Simulation summary

Q: What does HISS give for CaCuO2 in Cmmm (+1.5% biaxial strain in the (010) plane) (remark: doubtful)?
A: The theoretical smallest valence-to-conduction band gap at the same k-point is 0.480 eV.

Q: What does r2SCAN+rVV10 give for C3 Ge1 Si6 in R3m, No. 160 (at 4.5 gigapascals)?
A: The volume change is -7.897 %.